DFT results

Compound	Space group	Theory	Volume [Å3/atom]
CuGaAl₄Se₈	No. 111	r²SCAN	23.8
PbSbTe₃	No. 8	r²SCAN	34.3